| formula | space group | functional | E_f [eV per atom] |
|---|---|---|---|
| cubic Rb2KMoF6 | Fm-3m | r2SCAN+U | -3.0 |